* an isolated pair of neutral Nb and Ru atoms, lowest electronic state found, head-on collision, by centre-of-mass energy: scalar-relativistic LDA (remark: not checked against measurements) distance of closest approach r<sub>0</sub> at E = 1 eV 1.538 Å, distance of closest approach r<sub>0</sub> at E = 3 eV 1.509 Å, distance of closest approach r<sub>0</sub> at E = 10 eV 1.430 Å, distance of closest approach r<sub>0</sub> at E = 30 eV 1.299 Å, distance of closest approach r<sub>0</sub> at E = 100 eV 1.100 Å, distance of closest approach r<sub>0</sub> at E = 300 eV 0.899 Å
* isolated neutral Co–Bi diatomic system, lowest-energy state found, zero impact parameter, as a function of c.m. collision energy: scalar-relativistic MP2 (remark: not checked against measurements; lacks spin-orbit coupling, which matters here; less sure, as one determinant describes the pair poorly) distance of closest approach r<sub>0</sub> at E = 1 eV 1.971 Å, distance of closest approach r<sub>0</sub> at E = 3 eV 1.864 Å, distance of closest approach r<sub>0</sub> at E = 100 eV 1.148 Å
* isolated neutral N–I diatomic system, lowest-energy state found, zero impact parameter, as a function of c.m. collision energy: scalar-relativistic MP2 (remark: not checked against measurements) distance of closest approach r<sub>0</sub> at E = 1 eV 1.569 Å, distance of closest approach r<sub>0</sub> at E = 3 eV 1.492 Å, distance of closest approach r<sub>0</sub> at E = 10 eV 1.346 Å, distance of closest approach r<sub>0</sub> at E = 30 eV 1.164 Å, distance of closest approach r<sub>0</sub> at E = 100 eV 0.922 Å, distance of closest approach r<sub>0</sub> at E = 300 eV 0.677 Å
* isolated neutral F–Ru diatomic system, lowest-energy state found, zero impact parameter, as a function of c.m. collision energy: scalar-relativistic LDA (remark: not checked against measurements) distance of closest approach r<sub>0</sub> at E = 1000 eV 0.4602 Å, distance of closest approach r<sub>0</sub> at E = 3000 eV 0.3011 Å
* isolated neutral Ca–Ba diatomic system, lowest-energy state found, zero impact parameter, as a function of c.m. collision energy: scalar-relativistic CCSD(T) (remark: not checked against measurements; the basis may hold a barely bound electron too tightly) distance of closest approach r<sub>0</sub> at E = 1000 eV 0.611 Å
* isolated neutral Sc–Sb diatomic system, lowest-energy state found, zero impact parameter, as a function of c.m. collision energy: scalar-relativistic Hartree-Fock (remark: not checked against measurements) distance of closest approach r<sub>0</sub> at E = 1 eV 2.356 Å, distance of closest approach r<sub>0</sub> at E = 3 eV 2.118 Å, distance of closest approach r<sub>0</sub> at E = 10 eV 1.789 Å, distance of closest approach r<sub>0</sub> at E = 30 eV 1.480 Å, distance of closest approach r<sub>0</sub> at E = 100 eV 1.151 Å, distance of closest approach r<sub>0</sub> at E = 300 eV 0.861 Å
* an isolated pair of neutral As and Kr atoms, lowest electronic state found, head-on collision, by centre-of-mass energy: scalar-relativistic PBE0 (remark: not checked against measurements) distance of closest approach r<sub>0</sub> at E = 1 eV 2.604 Å, distance of closest approach r<sub>0</sub> at E = 3 eV 2.090 Å, distance of closest approach r<sub>0</sub> at E = 10 eV 1.707 Å, distance of closest approach r<sub>0</sub> at E = 30 eV 1.413 Å, distance of closest approach r<sub>0</sub> at E = 100 eV 1.101 Å, distance of closest approach r<sub>0</sub> at E = 300 eV 0.837 Å
* an isolated pair of neutral F and V atoms, lowest electronic state found, head-on collision, by centre-of-mass energy: scalar-relativistic PBE0 (remark: not checked against measurements) distance of closest approach r<sub>0</sub> at E = 1000 eV 0.383 Å, distance of closest approach r<sub>0</sub> at E = 3000 eV 0.2366 Å
* isolated neutral Ar–Mn diatomic system, lowest-energy state found, zero impact parameter, as a function of c.m. collision energy: scalar-relativistic MP2 (remark: not checked against measurements) distance of closest approach r<sub>0</sub> at E = 1 eV 2.343 Å, distance of closest approach r<sub>0</sub> at E = 3 eV 1.927 Å, distance of closest approach r<sub>0</sub> at E = 10 eV 1.544 Å, distance of closest approach r<sub>0</sub> at E = 30 eV 1.225 Å, distance of closest approach r<sub>0</sub> at E = 100 eV 0.916 Å, distance of closest approach r<sub>0</sub> at E = 300 eV 0.699 Å
* isolated neutral Zr–Sn diatomic system, lowest-energy state found, zero impact parameter, as a function of c.m. collision energy: scalar-relativistic LDA (remark: not checked against measurements) distance of closest approach r<sub>0</sub> at E = 1 eV 1.986 Å, distance of closest approach r<sub>0</sub> at E = 3 eV 1.906 Å, distance of closest approach r<sub>0</sub> at E = 10 eV 1.732 Å, distance of closest approach r<sub>0</sub> at E = 30 eV 1.497 Å, distance of closest approach r<sub>0</sub> at E = 100 eV 1.203 Å, distance of closest approach r<sub>0</sub> at E = 300 eV 0.939 Å
* isolated neutral Na–Ge diatomic system, lowest-energy state found, zero impact parameter, as a function of c.m. collision energy: scalar-relativistic LDA (remark: not checked against measurements) distance of closest approach r<sub>0</sub> at E = 1000 eV 0.4425 Å, distance of closest approach r<sub>0</sub> at E = 3000 eV 0.2918 Å
* isolated neutral Ar–Cr diatomic system, lowest-energy state found, zero impact parameter, as a function of c.m. collision energy: scalar-relativistic ωB97M-V (remark: not checked against measurements) distance of closest approach r<sub>0</sub> at E = 1000 eV 0.478 Å, distance of closest approach r<sub>0</sub> at E = 3000 eV 0.3177 Å
* isolated neutral Si–Se diatomic system, lowest-energy state found, zero impact parameter, as a function of c.m. collision energy: scalar-relativistic PBE0 (remark: not checked against measurements) distance of closest approach r<sub>0</sub> at E = 1 eV 1.575 Å, distance of closest approach r<sub>0</sub> at E = 3 eV 1.528 Å, distance of closest approach r<sub>0</sub> at E = 10 eV 1.412 Å, distance of closest approach r<sub>0</sub> at E = 30 eV 1.227 Å, distance of closest approach r<sub>0</sub> at E = 100 eV 0.950 Å, distance of closest approach r<sub>0</sub> at E = 300 eV 0.710 Å
* isolated neutral Si–Ta diatomic system, lowest-energy state found, zero impact parameter, as a function of c.m. collision energy: scalar-relativistic MP2 (remark: not checked against measurements; lacks spin-orbit coupling, which matters here; less sure, as one determinant describes the pair poorly) distance of closest approach r<sub>0</sub> at E = 1 eV 1.759 Å, distance of closest approach r<sub>0</sub> at E = 3 eV 1.684 Å
* isolated neutral Sr–La diatomic system, lowest-energy state found, zero impact parameter, as a function of c.m. collision energy: scalar-relativistic CCSD(T) (remark: not checked against measurements; less sure, as one determinant describes the pair poorly) distance of closest approach r<sub>0</sub> at E = 1 eV 2.668 Å, distance of closest approach r<sub>0</sub> at E = 3 eV 2.301 Å, distance of closest approach r<sub>0</sub> at E = 3000 eV 0.500 Å
* isolated neutral Li–Kr diatomic system, lowest-energy state found, zero impact parameter, as a function of c.m. collision energy: scalar-relativistic PBE0 (remark: not checked against measurements) distance of closest approach r<sub>0</sub> at E = 1000 eV 0.2914 Å, distance of closest approach r<sub>0</sub> at E = 3000 eV 0.1701 Å
* isolated neutral O–Pb diatomic system, lowest-energy state found, zero impact parameter, as a function of c.m. collision energy: scalar-relativistic MP2 (remark: not checked against measurements) distance of closest approach r<sub>0</sub> at E = 300 eV 0.724 Å, distance of closest approach r<sub>0</sub> at E = 1000 eV 0.507 Å
* isolated neutral Cu–Os diatomic system, lowest-energy state found, zero impact parameter, as a function of c.m. collision energy: scalar-relativistic Hartree-Fock (remark: not checked against measurements; lacks spin-orbit coupling, which matters here) distance of closest approach r<sub>0</sub> at E = 1 eV 2.150 Å, distance of closest approach r<sub>0</sub> at E = 3 eV 1.926 Å, distance of closest approach r<sub>0</sub> at E = 10 eV 1.641 Å, distance of closest approach r<sub>0</sub> at E = 30 eV 1.374 Å, distance of closest approach r<sub>0</sub> at E = 100 eV 1.092 Å
* isolated neutral V–Se diatomic system, lowest-energy state found, zero impact parameter, as a function of c.m. collision energy: scalar-relativistic LDA (remark: not checked against measurements) distance of closest approach r<sub>0</sub> at E = 1 eV 1.626 Å, distance of closest approach r<sub>0</sub> at E = 3 eV 1.574 Å, distance of closest approach r<sub>0</sub> at E = 10 eV 1.451 Å, distance of closest approach r<sub>0</sub> at E = 30 eV 1.266 Å, distance of closest approach r<sub>0</sub> at E = 100 eV 1.014 Å, distance of closest approach r<sub>0</sub> at E = 300 eV 0.780 Å
* isolated neutral Tc–Ta diatomic system, lowest-energy state found, zero impact parameter, as a function of c.m. collision energy: scalar-relativistic MP2 (remark: not checked against measurements; lacks spin-orbit coupling, which matters here; less sure, as one determinant describes the pair poorly; far from CCSD(T), as second order isn't enough) distance of closest approach r<sub>0</sub> at E = 1 eV 1.543 Å, distance of closest approach r<sub>0</sub> at E = 3 eV 1.521 Å, distance of closest approach r<sub>0</sub> at E = 10 eV 1.453 Å, distance of closest approach r<sub>0</sub> at E = 30 eV 1.329 Å
* an isolated pair of neutral H and Pb atoms, lowest electronic state found, head-on collision, by centre-of-mass energy: scalar-relativistic MP2 (remark: not checked against measurements) distance of closest approach r<sub>0</sub> at E = 300 eV 0.387 Å, distance of closest approach r<sub>0</sub> at E = 1000 eV 0.2304 Å, distance of closest approach r<sub>0</sub> at E = 3000 eV 0.1341 Å
* isolated neutral Lu–Tl diatomic system, lowest-energy state found, zero impact parameter, as a function of c.m. collision energy: scalar-relativistic CCSD(T) (remark: not checked against measurements; lacks spin-orbit coupling, which matters here) distance of closest approach r<sub>0</sub> at E = 1 eV 2.242 Å, distance of closest approach r<sub>0</sub> at E = 3 eV 2.098 Å, distance of closest approach r<sub>0</sub> at E = 10 eV 1.849 Å, distance of closest approach r<sub>0</sub> at E = 30 eV 1.575 Å, distance of closest approach r<sub>0</sub> at E = 100 eV 1.270 Å
* an isolated pair of neutral Ba and Hg atoms, lowest electronic state found, head-on collision, by centre-of-mass energy: scalar-relativistic MP2 (remark: not checked against measurements) distance of closest approach r<sub>0</sub> at E = 1 eV 2.766 Å, distance of closest approach r<sub>0</sub> at E = 3 eV 2.369 Å, distance of closest approach r<sub>0</sub> at E = 10 eV 1.957 Å, distance of closest approach r<sub>0</sub> at E = 30 eV 1.628 Å, distance of closest approach r<sub>0</sub> at E = 100 eV 1.308 Å, distance of closest approach r<sub>0</sub> at E = 300 eV 1.048 Å
* isolated neutral Ne–Ba diatomic system, lowest-energy state found, zero impact parameter, as a function of c.m. collision energy: scalar-relativistic Hartree-Fock (remark: not checked against measurements) distance of closest approach r<sub>0</sub> at E = 1 eV 2.312 Å, distance of closest approach r<sub>0</sub> at E = 3 eV 1.977 Å, distance of closest approach r<sub>0</sub> at E = 10 eV 1.631 Å, distance of closest approach r<sub>0</sub> at E = 30 eV 1.304 Å, distance of closest approach r<sub>0</sub> at E = 100 eV 0.989 Å, distance of closest approach r<sub>0</sub> at E = 300 eV 0.756 Å
* an isolated pair of neutral Si and Mo atoms, lowest electronic state found, head-on collision, by centre-of-mass energy: scalar-relativistic r2SCAN (remark: not checked against measurements) distance of closest approach r<sub>0</sub> at E = 1000 eV 0.520 Å, distance of closest approach r<sub>0</sub> at E = 3000 eV 0.3488 Å
* isolated neutral Co–Ge diatomic system, lowest-energy state found, zero impact parameter, as a function of c.m. collision energy: scalar-relativistic Hartree-Fock (remark: not checked against measurements) distance of closest approach r<sub>0</sub> at E = 1000 eV 0.548 Å, distance of closest approach r<sub>0</sub> at E = 3000 eV 0.3865 Å
* isolated neutral B–Rb diatomic system, lowest-energy state found, zero impact parameter, as a function of c.m. collision energy: scalar-relativistic Hartree-Fock (remark: not checked against measurements) distance of closest approach r<sub>0</sub> at E = 1 eV 2.113 Å, distance of closest approach r<sub>0</sub> at E = 3 eV 1.824 Å, distance of closest approach r<sub>0</sub> at E = 10 eV 1.421 Å, distance of closest approach r<sub>0</sub> at E = 30 eV 1.115 Å, distance of closest approach r<sub>0</sub> at E = 100 eV 0.824 Å, distance of closest approach r<sub>0</sub> at E = 300 eV 0.574 Å
* isolated neutral H–Sc diatomic system, lowest-energy state found, zero impact parameter, as a function of c.m. collision energy: scalar-relativistic CCSD(T) (remark: not checked against measurements) distance of closest approach r<sub>0</sub> at E = 1000 eV 0.1379 Å, distance of closest approach r<sub>0</sub> at E = 3000 eV 0.0658 Å
* isolated neutral N–Si diatomic system, lowest-energy state found, zero impact parameter, as a function of c.m. collision energy: scalar-relativistic LDA (remark: not checked against measurements) distance of closest approach r<sub>0</sub> at E = 1000 eV 0.3043 Å
* an isolated pair of neutral N and Zn atoms, lowest electronic state found, head-on collision, by centre-of-mass energy: scalar-relativistic PBE0 (remark: not checked against measurements) distance of closest approach r<sub>0</sub> at E = 1000 eV 0.3755 Å, distance of closest approach r<sub>0</sub> at E = 3000 eV 0.2321 Å
* an isolated pair of neutral Al and Co atoms, lowest electronic state found, head-on collision, by centre-of-mass energy: scalar-relativistic MP2 (remark: not checked against measurements; less sure, as one determinant describes the pair poorly; far from CCSD(T), as second order isn't enough) distance of closest approach r<sub>0</sub> at E = 30 eV 1.109 Å
* isolated neutral Al–Cu diatomic system, lowest-energy state found, zero impact parameter, as a function of c.m. collision energy: scalar-relativistic Hartree-Fock (remark: not checked against measurements) distance of closest approach r<sub>0</sub> at E = 1 eV 1.937 Å, distance of closest approach r<sub>0</sub> at E = 3 eV 1.704 Å, distance of closest approach r<sub>0</sub> at E = 10 eV 1.404 Å, distance of closest approach r<sub>0</sub> at E = 30 eV 1.134 Å, distance of closest approach r<sub>0</sub> at E = 100 eV 0.881 Å, distance of closest approach r<sub>0</sub> at E = 300 eV 0.671 Å